Calculated properties

compound	symmetry	case	theory	mean nearest-neighbour distance [Å]	geometric slab thickness excluding atomic radii [Å]	shortest interatomic distance [Å]
Sn₂V	P6₄22, No. 181	(0001) surface, 7.3 Å film	DFT (PBEsol)	2.817	5.165	2.721